Simulation summary

AlNb2ScTe6 (space group R-3) was studied in a learned potential, on a structure that the potential relaxed and DFT didn't, where its MLIP-relaxed volume (no DFT relaxation) equals 26.40 A^3/atom, its formation energy from a machine-learning potential on its own relaxed structure without DFT relaxation equals -0.635 eV/atom and its MLP-predicted formation energy with respect to competing phases for a structure relaxed by the MLP only, without DFT equals 158 meV/atom.